amorphous InGaZnO4, Ga atom (bonded to 4 O; 3.35 Å from the defect) at interstitial H (charge -1; as H on metal; nearest metals Zn at 1.6 Å, Zn at 1.8 Å, Ga at 2.6 Å, Zn at 2.7 Å and In at 3.2 Å) by HSE06 on r²SCAN geometries (remark: such values missed their lab check; a learned potential made the glass; usually not the lowest form at this charge) -> quadrupole interaction constant C_Q of the ⁷¹Ga nucleus -6.7 MHz